{"compound": "Ti solute at the (10-13)[1-210] symmetrical tilt grain boundary in hcp Ru", "system": "substituting for Ru 2.3 Å from the boundary plane, one solute atom per 0.67 nm²", "method": "r²SCAN", "remark": "this method missed its lab check", "segregation energy from a substitutional site in bulk Ru (negative if bound) [eV]": -0.10}
{"compound": "Al at the coincidence interface of Ru(0001) with bcc Ta(110)", "system": "substituting on the most open Ru site, one solute atom per 0.76 nm², matched at 6:5 surface cells, rotated by 19.5°, Ta strained by 0.2% and -1.8%", "method": "r²SCAN", "remark": "not checked against measurements; an idealized interface, with no sites tried inside the Ta", "segregation energy from a substitutional site in bulk Ru (negative if bound) [eV]": -0.09}
{"compound": "Si at the coincidence interface of Ru(0001) with Al-terminated α-Al2O3(0001)", "system": "substituting for Ru 1.0 Å from the interface plane, one solute atom per 0.76 nm², matched at 3:1 surface cells, rotated by 30°, Al2O3 strained by -1.6% and -1.6%", "method": "r²SCAN", "remark": "not checked against measurements; an idealized interface, with no sites tried inside the Al2O3; the cell's two interfaces act on each other across the thin layer", "segregation energy from a substitutional site in bulk Ru (negative if bound) [eV]": -0.58}
{"compound": "Mn segregant at the N-terminated Ru(0001)/TiN(111) coincidence interface", "system": "substituting on the most compressed Ru site, one solute atom per 1.01 nm², matched at 16:13 surface cells, rotated by 13.9°, TiN strained by 0.3% and 0.3%", "method": "r²SCAN", "remark": "not checked against measurements; an idealized interface, with no sites tried inside the TiN", "segregation energy from a substitutional site in bulk Ru (negative if bound) [eV]": -0.93}
{"compound": "Cl at the coincidence-site-lattice interface Ru(0001)/β-Si3N4(0001)", "system": "substituting on the most compressed Ru site, one solute atom per 1.58 nm², matched at 25:3 surface cells, rotated by 30°, Si3N4 strained by 2.6% and 2.6%", "method": "r²SCAN", "remark": "not checked against measurements; an idealized interface, with no sites tried inside the Si3N4", "segregation energy from a substitutional site in bulk Ru (negative if bound) [eV]": -0.94}